DFT results

| formula | space group | case | method | remark | result |
|---|---|---|---|---|---|
| HfRh3 | Pm-3m | Zr substituting for Hf, 1 in 8 | DFT-r2SCAN | - | lattice constant a 3.915 Å; mean distance from the doped site to its 12 nearest neighbours 2.779 Å; change in volume per atom 0.187 % |
| AuCu3-type ScIn3 | Pm-3m | (1 1 1) face, 7.7 Å film | WC | doubtful | density of states within about 0.2 eV of the Fermi level 0.659 states/eV per atom |
| Ga2PSb | R3m | neutral Sb-on-P antisite, 28-atom cell, from the pure elements | DFT (LDA) | doubtful: it includes the strain energy of another functional's geometry | defect formation energy -0.1 eV |
| Sc2Ge2S5 | P-3m1 | nanosheet, 2 layers | r2SCAN+rVV10 | - | ionization potential 6.1 eV |
| Nb2W2MoS10 | - | antimony-on-sulfur substitution (Sb_{S}) (site 4 of 5) in a sheet, 1 in 20 | DFT-r2SCAN | - | substitution energy 2.6 eV |
| NbW | Cmmm | (0 1 0) face, 11.2 Å film | DFT (LDA) | - | calculated band gap 0.0 eV |
| willemite-II silicon nitride | - | gallium-on-silicon substitution (Ga_{Si}), 1 in 12 | DFT-PBE | - | largest spin moment on one atom 0.072 μB |
| GaAlNAs | P3m1 | (11-20) face, 3.6 Å film | DFT-PBEsol | - | mean distance to the nearest neighbour 1.960 Å; distance between the film's outermost nuclei 2.912 Å; shortest distance between two atoms 1.800 Å |